Calculated properties

Sc2ZrAs2Se2 [P2/c] by r2SCAN+rVV10 → formation energy from the elements -1.57 eV atom⁻¹
thallous selenite [P-3m1] by r2SCAN+rVV10 → net spin moment 0.00 Bohr magnetons per atom
Mn2NiBi2 [P-4m2] by r²SCAN → theoretical electronic band gap 0.00 eV
RbCuC2 [P63/mmc] by HSE06 → theoretical electronic band gap 3.53 eV
PbBi4Te7 [P-3m1] by r2SCAN+rVV10 → mass density 7.69 g/cc, E_hull (compound itself excluded from the hull) 1 meV per atom, cohesive energy 2.87 eV atom⁻¹ [observed: density = 7.89 g/cm³ (kochkarite, calculated from X-ray cell)]
Fe3VO6 [P1] by r2SCAN+U → mass density 4.79 g/cc, E_hull (compound itself excluded from the hull) 35 meV per atom
NbWNi2B2 [Pmc21] by PBE → net spin moment 0.00 Bohr magnetons per atom
Cs2Cu4ClF11 [C2] by r²SCAN → E_hull (compound itself excluded from the hull) 20 meV per atom
RhTe6Cl3 [R-3c] by r2SCAN+D4 → net spin moment 0.00 Bohr magnetons per atom
SrEuZr2O6 [R32] by r2SCAN+rVV10 → theoretical electronic band gap 0.25 eV
MgV2B6 [P6/mmm] by r²SCAN → volume 8.2 Å³/atom
NaAgAl2Se4 [I-4] by r2SCAN+rVV10 → formation energy from the elements -0.95 eV atom⁻¹
Ni4AlSi [Pmc21] by r²SCAN → volume 10.9 Å³/atom
Sc3Au4Al2 [Amm2] by r²SCAN → bulk modulus 115 GPa
ZrTiSe4 [P2/m] by r2SCAN+rVV10 → net spin moment 0.00 Bohr magnetons per atom
LuHfTaO6 [Cc] by r²SCAN → mass density 9.98 g/cc, E_hull (compound itself excluded from the hull) 35 meV per atom, cohesive energy 7.55 eV atom⁻¹
C15 TaCo2 [Fd-3m] by r²SCAN → maximum local magnetic moment 1.52 μB, spontaneous magnetization 0.95 T, magnitude of the spin polarisation P at the Fermi energy 28 %, FM stabilisation energy against the most favourable competing order 35 meV per magnetic atom
LuB3O6 [P21] by PBE → mass density 5.81 g/cc, cohesive energy 6.81 eV atom⁻¹
CsAl2F7 [P6/m] by r2SCAN+rVV10 → volume 14.3 Å³/atom
EuAlBO4 [I-4] by r²SCAN → theoretical minimum direct band gap 1.36 eV
half-Heusler ScPtSb by PBE → formation energy from the elements -1.16 eV atom⁻¹
OsN2F3 [C2/c] by r²SCAN → E_hull (compound itself excluded from the hull) 82 meV per atom
CsNaTiS3 [Cmcm] by HSE06 → theoretical minimum direct band gap 2.35 eV
Rb2CdPdCl6 [Fm-3m] by r2SCAN+rVV10 → FM stabilisation energy against the most favourable competing order -125 meV per magnetic atom
Na2CuFe2O6 [C2] by r2SCAN+U → formation energy from the elements -1.42 eV atom⁻¹
LiFeSiO4 [Imma] by r²SCAN → mass density 4.03 g/cc, E_hull (compound itself excluded from the hull) 89 meV per atom, cohesive energy 5.52 eV atom⁻¹
B5SeS4 [R-3m] by r²SCAN → formation energy from the elements -0.40 eV atom⁻¹
K2NiO2 [I4/mmm] by r²SCAN → net spin moment 0.00 Bohr magnetons per atom
Ca2ZrP2Cl2 [R-3m] by PBE → mass density 2.81 g/cc, E_hull (compound itself excluded from the hull) 24 meV per atom, cohesive energy 4.60 eV atom⁻¹, DOS at EF 0.05 per eV per atom
Ba2MnTeO6 [Fm-3m] by G0W0 from r2SCAN → minimum direct quasiparticle gap within a single spin channel (G_0W_0, r²SCAN starting point) 2.33 eV, exchange splitting of the conduction band minimum from G0W0 on top of r2SCAN 0.00 eV, G0W0 quasiparticle band gap (r2SCAN starting point) 2.33 eV, quasiparticle spin splitting of the VB edge in r²SCAN-based G_0W_0 0.00 eV
HfTi5Sb2 [P-4m2] by PBE → mass density 7.43 g/cc, E_hull (compound itself excluded from the hull) 41 meV per atom, cohesive energy 5.11 eV atom⁻¹, DOS at EF 1.76 per eV per atom
K5Ag2Se2Cl3 [I4/mmm] by rev-vdW-DF2 → net spin moment 0.00 Bohr magnetons per atom